Crystal	Symmetry	System	Functional	Remark	Result
layer-doped Pca21 ZrO$_{2}$ (Al cation fraction 12.5%, adjacent cation planes parallel to the ab plane filled in succession, charge compensated by vacancies on 3.12% of the O sublattice)	-	stress-free, Zr28Al4O62 cell, single domain, axis 1 the long one and 3 along the polarization as counted from fluorite	DFT-LDA	not checked against measurements	piezoelectric constant d33,f of a clamped film (along c) -3.22 pm/V
the reaction Al(N(CH3)2)2(iPr-amd)* → Al(N(CH3)2)(iPr-amd)* + N(CH3)2* on Al-terminated Ni2Al3(10-11)	-	iPr-amd: N,N'-diisopropylacetamidinate	optB88-vdW//rev-vdW-DF2	the same calculation in rev-vdW-DF2 missed its lab check	activation barrier from the adsorbed reactant 0.40 eV; energy of the transition state relative to the gas-phase reactant -2.21 eV
regular Si-O bond near the interface of amorphous SiO$_{2}$ on β-Ga$_{2}$O$_{3}$($\bar{2}$01)	-	1.7 Å into the amorphous SiO2 from interface 1, total charge 0, reaction: Si-O + H2 → Si-H + H-O	r2SCAN meta-GGA	one path at one site in one model; the bonds that change differ from those named; an end point may not be fully relaxed; the reactants have a lower arrangement; not checked against measurements	energy of the initial state relative to the neutral site alone and H2 in the gas 0.64 eV
non-crystalline In–Ga–Zn oxide with [In]:[Ga]:[Zn] = 2:3:1	-	Ga atom (neighbours O at 1.79, 1.84, 1.88 and 1.89 Å; nearest metal Ga at 2.96 Å; 1.93 Å from the defect) at an O vacancy (charge +2; the missing O was bonded to 1 In and 2 Ga; nearest metals Ga at 1.9 Å, Ga at 2.3 Å, In at 2.5 Å, In at 3.0 Å and Ga at 3.2 Å)	HSE06 on r2SCAN geometries	such values missed their lab check; a learned potential made the glass	quadrupole coupling C_Q of ⁷¹Ga 20.3 MHz; field-gradient asymmetry η 0.41
amorphous-phase Ga$_{2}$O$_{3}$	-	O atom (neighbours Ga at 1.82 Å (which has 4 O), Ga at 1.86 Å (4 O), Ga at 2.13 Å (5 O); 3.87 Å from the defect) at an O vacancy holding one H (charge -1; as H on metal; the missing O was bonded to 3 Ga; nearest metals Ga at 1.7 Å, Ga at 1.9 Å, Ga at 2.1 Å, Ga at 3.1 Å and Ga at 3.3 Å)	LAK on r2SCAN geometries	such values missed their lab check; a learned potential made the glass; metals trap two of the electrons; includes a lasting rearrangement of the glass	quadrupole coupling C_Q of ¹⁷O 4.01 MHz; field-gradient asymmetry η 0.75
hexagonal SiC (silicon carbide)	No. 186	Si-site Ni at an a-type TED, 4H polytype, Burgers vector 1/3⟨11-20⟩, line along [0001], glide plane (1-100), lowest core structure found, one defect per 10.1 Å of line	r2SCAN meta-GGA	-	distance from Ni to its nearest atom (at the core, charge -1) 1.84 Å; Löwdin charge of Ni (at the core, charge -1) 0.86 e; Hirshfeld moment of Ni (at the core, charge -1) 0.65 μB; distance of its best site from the core's centre (charge -1) 0.2 Å; excess Voronoi volume of its best site in the clean core (charge -1) 36.3 %
splitting of H$_{2}$* into 2 H* on CoAl(110) terminated by both Al and Co, with N(CH$_{3}$)$_{2}$ precoverage of 3.3 per nm²	-	0.91 nm² cell	r2SCAN+rVV10//rev-vdW-DF2	the same calculation in rev-vdW-DF2 missed its lab check on clean surfaces' barriers; the saddle is mainly another motion than the bond's breaking; the slab's lower magnetic state isn't used	activation barrier from the adsorbed reactant 0.05 eV; reverse activation barrier from the separately adsorbed products 1.76 eV; energy of the transition state relative to the gas-phase reactant -0.03 eV
SiH$_{2}$Cl$_{2}$* → SiH$_{2}$Cl* + Cl* on δ-Ni$_{2}$Si(100) (b < a < c), Ni-terminated, 13.4 Si nm⁻² precoverage	-	1.05 nm² cell	harmonic transition-state theory on optB88-vdW//rev-vdW-DF2	the same calculation in rev-vdW-DF2 missed its lab check on clean surfaces' barriers; the surface itself rearranges	log10 of the forward rate constant in s⁻¹ (200 °C) 7.4; log10 of the forward rate constant in s⁻¹ (300 °C) 8.2; log10 of the forward rate constant in s⁻¹ (400 °C) 8.8; log10 of the backward rate constant in s⁻¹ (300 °C, per site at unit coverages) -2.4; log10 of the reaction probability per collision from the gas (300 °C) -3.3
gaseous Re(OH)2	-	name: dihydroxorhenium	binary-encounter-Bethe (BEB) theory on G0W0 levels//ωB97X-D3(BJ)	not checked against measurements; a ground state's spin is unsure	total electron-impact ionization cross section at 50 eV 9.99 Å²; total electron-impact ionization cross section at 70 eV 10.5 Å²; total electron-impact ionization cross section at 100 eV 10.3 Å²; total electron-impact ionization cross section at 200 eV 8.39 Å²; total electron-impact ionization cross section at 500 eV 5.06 Å²; total electron-impact ionization cross section at 1000 eV 3.10 Å²
polar orthorhombic hafnium oxide	No. 29	$\mathrm{Mg_{Hf}}$–$\mathrm{V_{O}}$ complex, charge -1, spin 1/2, on the O site with 3 Hf at a mean 2.10 Å, about C1 symmetry, nucleus: Mg with 6 O at 2.10 to 2.47 Å, part of the defect, 3.95 Å from the atom with the most spin	PBEsol on HSE06 geometries	the electron may be partly the host's own; the isotropic part lacks core polarization	isotropic ²⁵Mg hyperfine coupling a -15.3 MHz; axial ²⁵Mg hyperfine coupling b (A∥ = a + 2b) -0.88 MHz
non-crystalline In-Ga oxide of metal composition In:Ga = 3:1	-	O atom (bonded to 3 In; 2.43 Å from the defect) at an O vacancy with one H 2.6 Å away (charge -1; as H on metal; the missing O was bonded to 3 In; the metals nearest to the vacant site are In at 1.6 Å, In at 2.2 Å, In at 2.5 Å, In at 2.8 Å and Ga at 3.0 Å)	r2SCAN meta-GGA	such values missed their lab check; a learned potential made the glass; it may ionize in a larger cell; metals trap two of the electrons, and in HSE06 such forms are almost never as stable as charge +1	quadrupole coupling C_Q of ¹⁷O 5.92 MHz; field-gradient asymmetry η 0.57
the reaction TiF4* → TiF3* + F* on Si-terminated C54-TiSi2(111) precovered with 10.3 Cl per nm²	-	1.36 nm² cell	r2SCAN+rVV10//rev-vdW-DF2	the same calculation in rev-vdW-DF2 missed its lab check on clean surfaces' barriers; the surface itself rearranges; counts from the reactant's rearranged layer; the top may be too high, as its layer is in a higher form than the reactant's; may include a further rebuilding of the surface; a lower path, on which other bonds change too, may exist; only an estimate, as no saddle converged	energy of the transition state relative to the gas-phase reactant 2.09 eV; energy of the transition state less that on the clean surface, both relative to the gas 2.21 eV
uncovered (111) face of iridium	-	band of the antisymmetric C-H stretch of CH2 bonded to two Ir (one mode per cell) at the reacting site after the step Me* → CH2* + H* (earlier: Me is adsorbed alone), 1.0 nm² cell	r2SCAN+rVV10	other bonds also changed, which the equation doesn't show; the product may have lower forms	mean length of the stretching bonds 1.095 Å; Cartesian force constant between the bond's two atoms (along the bond) 29.8 eV/Å²
CH$_{3}$F_ads → CH$_{3}$_ads + F_ads on aluminum-terminated NiAl(100)	-	-	optB88-vdW//rev-vdW-DF2	not checked against measurements	reaction energy (each species adsorbed separately) -3.21 eV
gas-phase dissociation Ta(NtBu)Br → Ta(NtBu) + Br	-	-	CCSD(T)//ωB97X-D3(BJ)	not checked against measurements; includes a large, rough spin-orbit shift; a ground state's spin is unsure	bond dissociation energy at 0 K 3.77 eV
Ge at the Σ11 (113)[1$\bar{1}$0] symmetric tilt grain boundary in bcc Mo	-	one solute atom per 0.99 nm²	GGA-PBEsol	the same calculation in r2SCAN missed its lab check	segregation energy from a substitutional site in bulk Mo (negative if bound) (most stable site) -1.03 eV
GaN (gallium nitride)	-	$\mathrm{Be_{Ga}}$–$\mathrm{V_{N}}$ complex, charge +2, atom: Ga with 3 N at 1.86 to 1.87 Å, 2.3 Å from the defect	PBEsol ΔSCF on r2SCAN geometries	such values missed their lab check, which had only other elements	core-level Ga 2p binding-energy shift (relative to the perfect crystal) 1.57 eV
orthorhombic strontium bismuth tantalate	No. 36	$\mathrm{Mn_{i}}$	HSE06 hybrid DFT	a lower state may be missing; less sure for a partly filled d or f shell; the host's gap is unsure; this method missed its lab check	transition level above valence band (+5/+4) 0.49 eV; transition level below conduction band (+5/+4) 3.26 eV; transition level above valence band (+4/+3) 1.39 eV; transition level below conduction band (+4/+3) 2.37 eV
two parallel MoSi$_{2}$N$_{4}$ layers in the registry midway between AbBcBbA BcCaCcB and AbBcBbA CaAbAaC	-	under a vertical pressure of 8 GPa, sites lettered from the bottom, anions in capitals	DFT-LDA	not checked against measurements	energy (enthalpy) relative to AbBcBbA BcCaCcB stacking 38.96 meV per unit cell; interlayer spacing between the facing atomic planes 2.614 Å
zinc-blende-type AlN alloyed with Dy at a cation fraction of 25%	-	stress-free, one quasi-random Al36Dy12N48 cell	r2SCAN+rVV10	-	volume per cation site 24.04 Å³
Zn4SeS3	P-43m	Pt on Zn's site, an ordered alloy	DD-RSH-CAM	-	zero phonon line (hole capture at charge -1) 2.16 eV; relaxation energy (hole capture at charge -1) 0.67 eV; mean phonon energy (hole capture at charge -1) 19 meV; lower bound on the Huang Rhys factor (hole capture at charge -1) 35.9; classical barrier to nonradiative capture (hole capture at charge -1) 0.82 eV; emission peak if radiative (hole capture at charge -1) 1.49 eV
sixth intermediate in the aqueous oxidation of the Si-Si bond of SiF3-SiF3 (a cluster model of silicon) by H2O2	-	3 further explicit waters, etchant at 1 mol/L, multistep oxidation; at this point: adduct	ωB97M-V/SMD//B3LYP-D4	-	Si-Si Wiberg bond order (bond to the leaving group) 0.71; intrinsic atomic orbital charge on the central Si 1.69 e; intrinsic atomic orbital charge on the leaving Si 1.51 e; Si-O Wiberg bond order (new bond) 0.65
amorphous InGaZnO4 with 6.9 OH per nm²	-	loss peak (mostly the O-H stretch of weakly hydrogen-bonded OH bonded to Ga) in the infrared difference spectrum (after less before, reacting groups only, field normal to the surface, 20 cm-1 line width) of the step O-H* + SiMe3(NMe2) → O-SiMe3* + HNMe2, 1.2 nm² cell	r2SCAN+rVV10	such values missed their lab check in r2SCAN+rVV10; one small patch, and a learned potential made the glass; the product may have lower forms	harmonic wavenumber 3688 cm-1
non-crystalline In–Ga–Zn oxide with [In]:[Ga]:[Zn] = 5:1:3	-	Zn atom (bonded to 4 O; 3.33 Å from the defect) at interstitial H (charge -1; as a hydroxyl; nearest metals Zn at 2.4 Å, Zn at 2.5 Å, In at 2.7 Å, In at 3.0 Å and Zn at 3.1 Å)	HSE06 on r2SCAN geometries	such values missed their lab check; a learned potential made the glass; it may ionize in a larger cell; metals trap two of the electrons, and in HSE06 such forms are almost never as stable as charge +1; the sign means little, as η is near 1	quadrupole coupling C_Q of ⁶⁷Zn -23.3 MHz